First-principles data

Formula & Case & Theory & Remark & F 1s BE (vs. E_vac of the adsorbate-free surface, one-point calibration to experiment) [eV] \\
\hline
a-Al₂O₃ (7.2 F/nm²) & F atom (bonded to Al of the surface) of reacted SiF4 (split into F3Si (on Al, F and O) and F (on Al)), surface coverage 0.90 nm⁻² & PBEsol ΔSCF on r2SCAN+rVV10 geometries & its lab check passed, but had no case like this; one small patch, and a learned potential made the glass; the surface is metastable, as it has a lower form; other products may be lower & 691.10 \\